## underdense amorphous InGaZnO4 of density 5.53 g/cm³, H atom (neighbours Zn at 1.79 Å (which has 5 O), Zn at 1.82 Å (3 O); nearest O at 2.31 and 2.51 Å) at interstitial H (charge 0; as H on metal; nearest metals Zn at 1.8 Å, Zn at 1.8 Å, Zn at 2.8 Å, Ga at 3.1 Å and Ga at 3.1 Å)
HSE06 on r2SCAN geometries results
remark: a learned potential made the glass; the structure isn't a minimum in HSE06; this form is never the stable one in HSE06
net s spin on the atom (in its PAW sphere): 0.206 electrons

## amorphous SiO2 with 4.1 OH per nm², Mo(CO)6 adsorbed on a full inhibitor layer of bis(dimethylamino)dimethylsilane (bound by SiMe2(NMe2)2 + H* → SiC4H12N* + C2H7N; 2.1 per nm²), 1.45 nm² cell, gas at 10 Pa
transition-state theory on optB88-vdW//r2SCAN+rVV10 results
remark: not checked against measurements; one patch of a glass that a learned potential made; the slab has a lower form; with estimated vibrations
log10 of the equilibrium fractional coverage by the intact molecule, ignoring reactions (250 °C): -6.0

## hfac ligand loss from Ir(hfac)(CO)* to give Ir(CO)* and hfac* on Ir(111), hfac: hexafluoroacetylacetonate
harmonic transition-state theory on rev-vdW-DF2 results
remark: this method missed its lab check on barriers; DFT didn't follow the whole path
log10 of the forward rate constant in s⁻¹ (200 °C): 5.7
log10 of the forward rate constant in s⁻¹ (300 °C): 6.9
log10 of the forward rate constant in s⁻¹ (400 °C): 7.8
log10 of the backward rate constant in s⁻¹ (300 °C, per site at unit coverages): 8.9

## GeSi3 (space group P-4m2), substitutional Er on the Si site, ordered alloy, host site 2g (neighbors: 2 × Si, 2 × Ge, ⟨d⟩ = 2.38 Å)
r2SCAN with HSE06 band edges results
remark: a charge may not be stable; this method missed its lab check; 4f levels left out
transition level above valence band (+1/0): 0.29 eV
transition level below conduction band (+1/0): 0.63 eV
transition level above valence band (0/-1): 0.45 eV
transition level below conduction band (0/-1): 0.48 eV

## OH⁻-induced splitting of SiH(GeH3)(SiH3)-GeH3 (SiGe model cluster) at its Si–Ge bond under aqueous conditions, microsolvated by 3 additional H2O, c(etchant) = 1 mol/L, direct path without an adduct
r2SCAN-D4/SMD//B3LYP-D4 results
remark: this method missed its lab check; the change with temperature is unreliable; ωB97M-V's barriers for Ge and SiGe are far above those from measured etch rates
log10 of the Eyring rate per bond in s⁻¹ (80 °C, 1 mol/L of etchant): 1.5

## loss of one H atom from adsorbed Si2H6 to the Mo(110) surface, leaving SiH3SiH2* and H*, at an oxygen precoverage of 10.7 atoms per nm², slab cell with a surface area of 1.12 nm²
optB88-vdW//rev-vdW-DF2 results
remark: the same calculation in rev-vdW-DF2 missed its lab check on clean surfaces' barriers; the layer rearranges into a lower form than its reference; the layer rearranges into a higher form than its reference, and a lower one may exist; an adsorbed state may be short-lived; the layer has a lower arrangement that the search missed; the barrier may be too low, as DFT didn't follow the whole path
reverse activation barrier from the separately adsorbed products: 1.25 eV

## O on N's site in a stack of monoclinic HfO2(010) between TiN(001) electrodes with 7.5 more O per nm², electrode surface layer at interface 1, local coordination 5×Ti, areal concentration 9.4×10¹³ cm⁻²
hybrid DFT (HSE06) results
remark: one site in one model; not checked against measurements
formation energy at the electrode's Fermi level (against O2 molecules and N2 molecules): -2.76 eV

## bare monoclinic HfO2(-111), ordered monolayer of the carboxylic acid C19H38O2 (R-COOH → RCOO* + H*, R = octadecyl, H* on a surface anion), 2.29 molecules per nm², 1 per cell
BEEF-vdW on rev-vdW-DF2 geometries results
remark: this kind of calculation missed its lab check; such changes were mostly too negative
change in work function on coating (the step in the vacuum level, with no band bending): -1.35 eV

## a-Si2N2O with NH2, OH and NH surface densities of 1.7, 3.4 and 3.4 nm⁻², reaction N-H* + SiH3Cl → N-SiH3* + HCl, in-plane cell area 1.18 nm²
ωB97M-V//r2SCAN+rVV10 results
remark: r2SCAN+rVV10 missed its lab check on barriers; its edge-sharing tetrahedra may be unusually reactive; one patch of a glass that a learned potential made; the saddle may be that of another motion; the slab has a lower form
activation barrier (from the adsorbed state): 0.72 eV
transition-state energy (relative to the separated reactants): 0.23 eV

## amorphous multicomponent oxide with In, Ga and Zn cations in a mole ratio of 2:1:1, O atom (bonded to 3 In and 1 Ga; 2.91 Å from the defect) at interstitial H (charge -1; as a hydroxyl; nearest metals Zn at 2.4 Å, Ga at 2.9 Å, In at 2.9 Å, In at 2.9 Å and In at 3.0 Å)
LAK on r2SCAN geometries results
remark: such values missed their lab check; a learned potential made the glass; it may ionize in a larger cell; metals trap two of the electrons, and in HSE06 such forms are almost never as stable as charge +1
quadrupole coupling C_Q of ¹⁷O: 1.76 MHz

## T-phase (P42/nmc) ZrO2 (112) film with 8 layers of metal ions and vacuum on both sides, indexed with a = 3.6 Å, b = 3.6 Å, c = 5.2 Å, coverage of 3 HF per 37 Å² on each surface
LDA on r2SCAN+rVV10 geometries results
remark: not checked against measurements; it may have no barrier to the lower form; sensitive to the arrangement of H; only metastable
magnitude of the difference between its faces' vacuum levels: 0.01 eV

## an isolated pair of neutral F and Cs atoms, lowest electronic state found, positive if the Cs end is positive
scalar-relativistic r2SCAN results
dipole moment (0.2 Å apart): 3.44 D
dipole moment (0.25 Å apart): 2.41 D
dipole moment (0.3 Å apart): 3.43 D
dipole moment (0.35 Å apart): 1.91 D
dipole moment (0.4 Å apart): -0.98 D
dipole moment (0.45 Å apart): -0.76 D

## splitting of surface-bound C2H2 into 2 surface-bound CH fragments on silicon-terminated Mo5Si3(110)
RPBE//rev-vdW-DF2 results
remark: not checked against measurements
reaction energy (each species adsorbed separately): 0.17 eV

## amorphous multicomponent oxide with In, Ga and Zn cations in a mole ratio of 1:1:2, O atom (neighbours Ga at 1.81 Å (which has 4 O), Zn at 2.04 Å (4 O), In at 2.13 Å (5 O)), no defects, quench #2
DFT (r2SCAN) results
remark: not checked against measurements; a learned potential made the glass
initial-state O 1s binding-energy shift (relative to its element's mean in the defect-free film): -0.43 eV

## cadmium telluride (CdTe) (space group F-43m), (111) cleavage, fracture surfaces ending in Cd and Te layers respectively, originally 2.84 Å apart
DFT (r2SCAN) results
rigid separation energy (at a rigid opening of 0.15 Å): 0.035 J/m²
rigid separation energy (at a rigid opening of 0.3 Å): 0.117 J/m²
rigid separation energy (at a rigid opening of 0.45 Å): 0.225 J/m²
rigid separation energy (at a rigid opening of 0.6 Å): 0.343 J/m²
rigid separation energy (at a rigid opening of 0.64 Å): 0.375 J/m²
rigid separation energy (at a rigid opening of 0.8 Å): 0.502 J/m²

## GaN with 4.17% cation-site Lu doping in the layered-hexagonal (h-BN-type) phase, layers held planar, relaxed lattice parameters and positions (zero stress), one Ga46Lu2N48 SQS, no configurational averaging
DFT-LDA results
remark: not checked against measurements
energy relative to the wurtzite phase: 448.7 meV per formula unit